| Crystal | Space group | Functional | Compression modulus [GPa] |
|---|---|---|---|
| Nb2Ta4Mo3 | P-3m1 | SevenNet-0 (machine-learned potential) | 216 |
| KBiZr2O6 | R3 | HSE | 92 |